O2SeSr4Te [Amm2, No. 38] by SevenNet-l3i5 (machine-learned potential) (remark: doubtful: the cell and its end members may not have kept one structure) => E_mix (ref. Sr2OTe and Sr2OSe, both Cmcm) 4.828 meV atom⁻¹